DFT results

OH-terminated α-cristobalite SiO2(101) bearing 4.9 single Si–OH groups per square nanometer, surface O atom (bonded to Si, and to Hf of the adsorbate; 0.1 Å above the adsorbate-free surface's top heavy atom) beside the adsorbed product of the step O-Hf(MeCp)2(OMe)* + NH3 → O-Hf(MeCp)2(NH2)* + MeOH (earlier: Hf(MeCp)2Me(OMe) binds at O-H and loses Me as CH4), adsorbed at an areal density of 0.61/nm² / r²SCAN on r²SCAN+rVV10 geometries (remark: the product may have lower forms) / ground-state Bader charge of O -1.47 e / O Bader charge (core-hole state, incl. hole charge) -0.84 e